According to r2SCAN+rVV10, Br3Y (P6_3/m) has a net moment of 0.0 μB per atom.
According to r2SCAN+rVV10, CaTl2 (P6_3/mmc) has a net moment of 0.0 μB per atom.
According to vdW-DF3-opt2, BrLuO (P4/nmm) has a net moment of 0.0 μB per atom.
According to DFT-r2SCAN, LiBaSn3 (Cmcm) has a net moment of 0.0 μB per atom.